When Ti [Pm-3n, cubic] is calculated with PBEsol, the N(E) within ~0.2 eV of EF is 2.446 states/eV per atom, the spin polarization near EF is -12.83 % and the largest on-site spin moment is 0.203 Bohr magnetons.

When IrPd [I41/amd] (on the lattice of IrNi) is calculated with r2SCAN-L, the N(E) within ~0.2 eV of EF is 0.922 states/eV per atom and the mean Fermi velocity ⟨vF⟩ is 4.694 10⁵ m/s.